Calculated properties

Compound, Case, Theory, Remark, Shortest Co-Co bond distance [Å], Maximum bond distance r_max(Co–Co) [Å], Substrate–adsorbate bond distance d(Co–F) [Å], Substrate–adsorbate bond distance d(Co–Mo) [Å]
adsorbate-free Co (0001) facet, "surface Co atom (bonded to 9 Co, and to F and Mo of the adsorbate; level with the adsorbate-free surface's top heavy atom) beside reacted MoF6 (split into F5Mo (on Co) and F (on Co)), θ = 1.19 nm⁻²", r2SCAN+rVV10, other products may be lower, 2.34, 2.56, 2.19, 2.46